the gas-phase reaction Pt(CO)4 → Pt(CO)3 + CO was studied in ωB97M-V//PBE0-D3(BJ) (remark: not checked against measurements), where its BDE at 298 K equals 46.6 kJ mol⁻¹, its reaction Gibbs free energy at 298 K and 1 bar equals 0.0 kJ mol⁻¹, its reaction Gibbs free energy at 500 K and 1 bar equals -32 kJ mol⁻¹ and its reaction Gibbs free energy at 700 K and 1 bar equals -64 kJ mol⁻¹. Within LC-ωPBE-D3(BJ)/SMD//B3LYP-D4, the cleavage of the Si–Si bond in the Si cluster model SiH2(OH)-SiH3 by aqueous HF2⁻ (explicit solvation by 3 further H2O, 1 mol dm⁻³ etchant, by an associative mechanism) (remark: this method missed its lab check) is found to have a G(reactant complex) − G(separated reactants) at 25 °C of 22.6 kJ mol⁻¹, a Gibbs free energy change at 25 °C from the separated reactants to transition state 1 (Si-F bond-forming step) of 60.5 kJ mol⁻¹, a relative free energy ΔG of the adduct IM1 at 25 °C (separated reactants taken as zero) of 35.1 kJ mol⁻¹, a free energy of the Si–Si cleavage transition state TS2 at 25 °C relative to the reactants at infinite separation of 80.9 kJ mol⁻¹, a relative Gibbs energy ΔG of INT2 (bond cleaved, incoming group bound to the central atom, 25 °C, separated reactants as zero) of 74.3 kJ mol⁻¹ and a relative Gibbs energy of the third transition state (hydrogen transfer, 25 °C, separated reactants = 0) of 72.4 kJ mol⁻¹. Within r2SCAN+rVV10, cation-deficient wurtzite Zn0.67Mg0.33O with 4.17% of cation sites vacant to compensate La on 8.33% of cation sites (zero stress, one Zn26Mg16La4O48 special quasirandom structure (SQS), single-domain) (remark: this method missed its lab check) is found to have a d33 of 19.6 pm/V, a d31 of -9.4 pm/V, a d15 of -24.7 pm/V and a d33,f of a substrate-clamped film along the c axis of 8.98 pm/V. Within HSE06-D3(BJ)//r2SCAN+rVV10, the reaction MgCl2* + NH3(g) → MgCl2(NH3)* at a top Mg atom (originally bonded to 5 O) on clean MgO(100) (1.41 nm² surface cell) (remark: not checked against measurements; a state may be metastable) is found to have a reaction energy of the ligand's uptake of -0.85 eV. the gas-phase ion-pair formation e⁻ + Ta(NtBu)(NEt2)3 → Ta(NtBu)(NEt2)2⁻ + NEt2⁺ (rearranged) + e⁻ was studied in PBE0-D3(BJ)//ωB97X-D3(BJ) (remark: not checked against measurements), where its reaction threshold energy from thermochemistry at 0 K equals 8.64 eV. A carbon interstitial in diamond cubic silicon in Fd-3m (charge -1, spin 1/2, about Cs symmetry, nucleus: Si with 1 C at 1.76 Å and 2 Si at 2.28 Å, with the most spin) was studied in r2SCAN on HSE06 geometries, where its ∫(ρ↑ − ρ↓) dV over the atom's Voronoi cell equals 0.375 electrons. Within r2SCAN-D4/SMD//B3LYP-D4 with 12 explicit outer waters, the solution-phase equilibrium SO4²⁻ + [Cd(H2O)7]²⁺ ⇌ [Cd(SO4)(H2O)5]⁰ + 2 H2O (solvent: water) (ligand, in any protonation state: sulfate) (remark: the same calculation in ωB97M-V/SMD missed its lab check; the method's mean absolute error on like measurements is 1.9 log units) is found to have a common logarithm of the equilibrium binding constant at 25 °C of 4.7. A freestanding 0.93 nm thick membrane with (100) surface orientation, made of AlMo3 in Pm-3n (thickness: 7 atomic layers, termination: Al/Mo on each face, T = 300 K, J ∥ more conductive in-plane <100> axis) was studied in DFT (r2SCAN) (remark: not checked against measurements), where its ballistic electrical conductance per unit width with a rigid -0.2 eV shift of the Fermi level equals 7.52 G₀/nm, its ballistic electrical conductance per unit width with a rigid -0.1 eV shift of the Fermi level equals 7.77 G₀/nm, its ballistic electrical conductance per unit width with a rigid +0.1 eV shift of the Fermi level equals 6.75 G₀/nm and its ballistic electrical conductance per unit width with a rigid +0.2 eV shift of the Fermi level equals 7.24 G₀/nm. the reaction Ta(N(CH3)2)2(NH2)* → Ta(N(CH3)2)2(NH)* + H* on N-terminated ε-TaN(10-11) was studied in r2SCAN+rVV10//rev-vdW-DF2 (remark: this method puts whole depositions too far uphill), where its reaction energy with each species adsorbed separately equals -1.81 eV. the gas-phase ion-pair formation e⁻ + SiMe2(OSiMe3) → SiMe(OSiMe3)⁺ + CH3⁻ + e⁻ was studied in CCSD(T)//ωB97X-D3(BJ) (remark: not checked against measurements), where its reaction threshold energy from thermochemistry at 0 K equals 9.85 eV. A Ga atom (bonded to 4 O; 3.54 Å from the defect) at an O vacancy holding one H (charge +1; as H on metal; the missing O was bonded to 1 In, 1 Ga and 2 Zn; nearest metals Ga at 1.9 Å, Zn at 2.1 Å, Zn at 2.5 Å, In at 2.6 Å and Ga at 3.5 Å) in amorphous InGaZnO4 cooled from the melt at 3 K/ps was studied in LAK on r2SCAN geometries (remark: such values missed their lab check; a learned potential made the glass), where its gallium-71 quadrupolar coupling C_Q equals 11.1 MHz. SiC/RhAl(110) interface with a thin melt-quenched SiC layer on CsCl-type RhAl (layer loading 44 atoms per square nanometre, mean of 2 model structures, 100 Å² cell in plane) was studied in DFT (r2SCAN) (remark: a learned potential made the layer), where its mean Al–C bond distance across the interface between added atoms and substrate equals 2.12 angstrom, its mean Al–Si bond distance across the interface between added atoms and substrate equals 2.65 angstrom, its mean Rh–C bond distance across the interface between added atoms and substrate equals 2.33 angstrom and its mean Rh–Si bond distance across the interface between added atoms and substrate equals 2.46 angstrom. Within hybrid DFT (HSE06), Nb on Hf's site in a stack of monoclinic HfO2(010) between TiN(001) electrodes (site in the monoclinic-phase HfO2 film with 7 O bonds, 3.1 Å from the electrode's outermost plane at interface 1, 9.4×10¹³ cm⁻²) (remark: one site in one model; includes another atom's leaving its site) is found to have a Bader charge transfer from defect to electrode, in electrons gained by the electrode of -0.03 and a niobium Bader charge of 2.54 e. Within RPBE+D4, diffusion of the Sc self-interstitial along the coincidence interface of Al3Sc(111) with two sheets of graphene (near-coincidence match of 3:16 surface cells, in-plane rotation 30°, misfit accommodated by straining graphene 1.8% and 1.8%) (remark: the same calculation in r2SCAN missed its lab check; an idealized interface) is found to have an activation energy for migration along [10-1] of 0.69 eV and an activation energy for migration along [-12-1] of 0.69 eV. Within vdW-DF2, Cl adatom on clean TiN(100) (adsorbate density 0.86 nm^-2) is found to have a shortest Cl_ads–Ti_surf bond distance of 2.38 angstrom. Within DFT (r2SCAN), a niobium-for-titanium substitution in titanium disilicide (TiSi2) in Fddd is found to have a QTAIM atomic charge q(Nb) of 0.84 e, an atomic magnetic moment of niobium of 0.0 μB, a trace of the relaxation volume tensor of 1.8 Å^3, a nearest Nb–Si separation of 2.58 angstrom and a nearest Nb–Ti separation of 3.19 angstrom. Within r2SCAN+rVV10, wurtzite AlN with Sc on 8.33% of the cation sites ((0001) film at 0% biaxial strain, one quasi-random Al44Sc4N48 cell, uniform polarization reversal through the layered hexagonal structure) (remark: not checked against measurements) is found to have a polarization reversal barrier of 379.1 meV per formula unit and an energy of the switched state relative to the initial state, with the dopant sites unchanged of 0.0 meV per formula unit. A magnesium-for-silicon substitution in zinc-blende Ge0.5Si0.5 was studied in hybrid DFT (HSE06) (remark: may be too deep), where its (0/-) defect level above the top of the valence band equals 0.44 eV, its (0/-) defect level below the bottom of the conduction band equals 0.65 eV, its (-/2-) defect level above the top of the valence band equals 0.69 eV and its (-/2-) defect level below the bottom of the conduction band equals 0.40 eV. An ordered monolayer of the alcohol C18H38O (R-OH → RO* + ½ H2, R = octadecyl) on bare (0001)-oriented ruthenium surface (3.97 × 10¹⁴ molecules/cm², 1 per cell) was studied in optB88-vdW on rev-vdW-DF2 geometries (remark: not checked against measurements; noisy by about 0.05 eV), where its surface work function prior to functionalisation equals 5.32 eV. the reaction Mo((CH3)3CN)2Cl2* + Si(CH3)3* → Mo((CH3)3CN)2Cl* + SiCl(CH3)3* on Mo(110) was studied in harmonic transition-state theory on optB88-vdW//rev-vdW-DF2 (remark: the same calculation in rev-vdW-DF2 missed its lab check on barriers), where its base-10 logarithm of the per-site forward rate constant in s⁻¹ at 200 °C and unit coverages equals -5.5, its base-10 logarithm of the per-site forward rate constant in s⁻¹ at 300 °C and unit coverages equals -2.0, its base-10 logarithm of the per-site forward rate constant in s⁻¹ at 400 °C and unit coverages equals 0.4 and its log10(k_rev/s⁻¹) at 300 °C, per site at unit coverages equals 8.3. CH3CHCH/NbSi2(10-12) (Si-terminated) was studied in RPBE//rev-vdW-DF2 (remark: the same calculation in rev-vdW-DF2 missed its lab check), where its energy of formation from CH4(g) and H2(g) equals 2.89 eV. The reaction O-H* + HfCp(NMe2)3 → O-Hf(NMe2)3* + CpH (HfCp(NMe2)3 = (cyclopentadienyl)tris(dimethylamido)hafnium) on amorphous SiO2 with 4.1 OH/nm² (1.45 nm² supercell) was studied in rev-vdW-DF2//r2SCAN+rVV10 (remark: not checked against measurements; includes a surface proton's move; one patch of a glass that a learned potential made; the slab has a lower form), where its ΔE, separated reactants → adsorbed products equals -0.95 eV, its ΔEr for non-interacting reactants going to non-interacting products equals -0.65 eV and its byproduct desorption energy, E_des equals 0.30 eV. The band of the antisymmetric Si-N stretch of NH bonded to two Si (one mode per cell) at the reacting site after the step N-H* + SiMe2(NMe2)2 → N-SiMe(NMe2)2* + CH4 on (0001) surface of β-Si3N4 bearing 6.0 NH2 and 6.0 NH per square nanometer (cell area 1.5 nm²) was studied in r2SCAN+rVV10 (remark: not checked against measurements; the product may have lower forms), where its IR band intensity per simulation cell (electric field along the surface normal) equals 110 km/mol. The jump of one solute Ga atom into a neighboring Nb vacancy in Nb in Im-3m (2.86 Å jump with fractional vector 0.5, 0.5, 0.5) was studied in r2SCAN + a wind-force scattering model (remark: this method missed its lab check; its sign is often wrong in transition metals), where its wind effective charge–resistivity product K for current along the hop direction (negative if the atom is pushed with the electrons) equals 61 μΩ-cm.